Calculated properties

We ran HISS on NaCrHfTe4 [Cm] ((010)-layered antiferromagnetic order) and found that its net magnetic moment is 0.00 μB/atom.
When Pt7Ni4 [P-1] (+2% equibiaxial strain in (010), other strain components zero) is calculated with PBEsol, the net magnetic moment is 0.46 μB/atom.
When IrRh2Co2Cu3 [Fmmm] is calculated with PBEsol (remark: doubtful), the net magnetic moment is 0.59 μB/atom.
When Cs2RhCl4IBr [I4mm] is calculated with vdW-DF-C09, the net magnetic moment is 0.11 μB/atom.